Computed values

Within DFT (PBEsol), L12 In3Sc ((111) in-plane biaxial strain of -1%) is found to have a calculated electronic band gap of 0.00 eV. Within DFT (PBEsol), wurtzite aluminum nitride is found to have an a-axis lattice constant of 3.114 Å, a c lattice constant of 4.984 Å, a volumetric mass density of 3.253 g cm⁻³, a mean nearest-neighbor separation of 1.891 Å, a smallest first-neighbour distance of nitrogen of 1.891 Å and a distance from N to its farthest first-shell neighbor of 1.904 Å. Experiment gives it a = 3.11, c = 4.97 Å (wurtzite) and a density of 3.26 g/cm³ (hexagonal, theoretical). Within DFT (PBE), InLiO [P4222] is found to have a cell volume per atom of 17.3 Å3/atom. MgSnSTe [R3m, #160] ((0001) in-plane biaxial strain of -1.5%) was studied in HSE06@PBE, where its calculated electronic band gap equals 0.37 eV. A 2D form of MoSSe was studied in r2SCAN meta-GGA, where its average in-plane Young's modulus of the sheet equals 120.8 N/m. Within DFT (PBEsol), SrPbTi2O6 [P4/mmm] (-1% biaxial strain in the (001) plane) (remark: doubtful) is found to have a direction-averaged hole mass m_h (harmonic mean) of 0.812 m_0. Within DFT (PBE), SnPbZn2 [Pm, #6] ((001) in-plane biaxial strain of -1%) is found to have an average DOS within approximately ±0.2 eV of the Fermi level of 0.402 states/eV per atom, an average electron speed at the Fermi level of 11.17 10⁵ m/s, an E_strained − E_unstrained of 1.245 meV per atom and a direction-averaged in-plane stress σ_ip (positive for tension) of -0.816 GPa. Within DFT (PBE), ordered Mg0.2Cd0.8O [R3m, #160] (remark: doubtful: the gap is so narrow that the bands may be crossed or inverted) is found to have a calculated E_g^dir of 0.022 eV.